Computed values

Crystal  Space group  Method  Result
CHLiO₂  C2/c, No. 15  r2SCAN+rVV10  m* of holes at 12° from the normal to (001) 12 m₀; hole mass 12° off the a-axis 38 m₀
Na₃HfF₇  Cm, No. 8  r2SCAN  m* of holes at 18° from the normal to (001) 5.6 m₀; hole effective mass along b 6.3 m₀; hole mass 18° off the a-axis 13 m₀
AcSbOSe2  P4/nmm  r2SCAN+rVV10  hole effective mass in the ab plane 0.037 m₀; hole mass parallel to the c-axis 35 m₀
tetragonal BaC2  I4/mmm  r2SCAN  hole effective mass in the ab plane 17 m₀; hole mass parallel to the c-axis 0.54 m₀
Cu3(TeO3)2Br2  C2/m  r2SCAN+rVV10  hole effective mass along b 1.0 m₀; m*_h (9° off [101̄]) 3.7 m₀; effective mass of holes in the [101] direction 11 m₀
Ca₃As₂  R3̄c, No. 167  r2SCAN+rVV10  hole effective mass in the ab plane 6.6 m₀; hole mass parallel to the c-axis 0.44 m₀
CsLaSiO₄  P2₁/m, No. 11  r2SCAN  hole effective mass along b 3.4 m₀; m*_h (15° off [101]) 17 m₀; m*_h (3° off [101̄]) 40 m₀
KTaP₂O₆(P₂O₇)  P2₁2₁2₁, No. 19  r2SCAN  hole effective mass along b 7.8 m₀